Calculated properties

SnGe6Si (space group R3m, No. 160) by r²SCAN (remark: without LO-TO splitting) => highest optical phonon frequency at Γ 386 cm⁻¹
Ga2Au2CaSr (space group P-3m1, No. 164) by optPBE-vdW (remark: without LO-TO splitting) => highest optical phonon frequency at Γ 188 cm⁻¹
Ga2TeS (space group P63mc, No. 186), P = 4 GPa by vdW-DF3-opt1 (remark: without LO-TO splitting) => highest optical phonon frequency at Γ 325 cm⁻¹
LaHBrI (space group R3m), at 2 GPa by HSE06+D3 (remark: without LO-TO splitting) => highest optical phonon frequency at Γ 1018 cm⁻¹
Ga2In3As4Sb (space group R3m, No. 160) by GGA-PBEsol (remark: without LO-TO splitting) => highest optical phonon frequency at Γ 251 cm⁻¹
IF (space group P21/c) by rVV10 (remark: without LO-TO splitting) => highest optical phonon frequency at Γ 434 cm⁻¹
Zn2K3RbAs2H2 (space group Pm, No. 6) by GGA-PBEsol (remark: without LO-TO splitting) => highest optical phonon frequency at Γ 1309 cm⁻¹
Ti2Mo2Pt (space group I4/mmm) by PET-OMat-S (machine-learned potential) (remark: without LO-TO splitting) => highest optical phonon frequency at Γ 296 cm⁻¹
Na2Mg2PSb (space group P4mm) by GGA-PBEsol (remark: without LO-TO splitting) => highest optical phonon frequency at Γ 316 cm⁻¹
ScAlN2 (space group C2/m) by GGA-PBEsol (remark: without LO-TO splitting) => highest optical phonon frequency at Γ 711 cm⁻¹
AlIn3As3Sb (space group R3m, No. 160) by PET-MAD-S 1.6 (machine-learned potential) (remark: without LO-TO splitting) => highest optical phonon frequency at Γ 324 cm⁻¹
SnAg2Cu (space group I4/mmm, No. 139) by r²SCAN (remark: without LO-TO splitting) => highest optical phonon frequency at Γ 153 cm⁻¹
Pd4Ag4Ge (space group I4/mmm, No. 139) by r²SCAN (remark: without LO-TO splitting) => highest optical phonon frequency at Γ 188 cm⁻¹
ZrNb3C2P2 (space group P3m1), on the lattice of TiNb3C2P2 by PET-MAD-S 1.6 (machine-learned potential) (remark: without LO-TO splitting) => highest optical phonon frequency at Γ 592 cm⁻¹
MoP2 (space group Cmc21), -1.5% uniaxial strain along [100], other dimensions held by GGA-PBEsol (remark: without LO-TO splitting) => highest optical phonon frequency at Γ 535 cm⁻¹
Al2In2AsSb3 (space group Pmm2, No. 25) by r²SCAN (remark: without LO-TO splitting) => highest optical phonon frequency at Γ 329 cm⁻¹
Sr4Sc4In3Ga (space group I4mm), +2% uniaxial strain along [110] by r²SCAN (remark: without LO-TO splitting) => highest optical phonon frequency at Γ 230 cm⁻¹
BiMgAg (space group F-43m, No. 216), P = 3 GPa by GGA-PBEsol (remark: without LO-TO splitting) => highest optical phonon frequency at Γ 181 cm⁻¹
AuPS2 (space group Cm), +2.4% uniaxial strain along [001] by PET-OMAD-S+D3(BJ) (machine-learned potential) (remark: without LO-TO splitting) => highest optical phonon frequency at Γ 623 cm⁻¹
YCaC4 (space group Cmmm, No. 65) by GGA-PBEsol (remark: without LO-TO splitting) => highest optical phonon frequency at Γ 1770 cm⁻¹
CuPtMo2 (space group Pmm2, No. 25) by EAM (force field) (remark: without LO-TO splitting) => highest optical phonon frequency at Γ 200 cm⁻¹
La2GeMoO8 (space group I-4), +2.4% biaxial strain in the (001) plane, other dimensions held by r²SCAN (remark: without LO-TO splitting) => highest optical phonon frequency at Γ 883 cm⁻¹
GaBP2 (space group Pmc21, No. 26) by GGA-PBEsol (remark: without LO-TO splitting) => highest optical phonon frequency at Γ 713 cm⁻¹
ScY4 (space group I4/m, No. 87) by PET-MAD-S 1.6 (machine-learned potential) (remark: without LO-TO splitting) => highest optical phonon frequency at Γ 156 cm⁻¹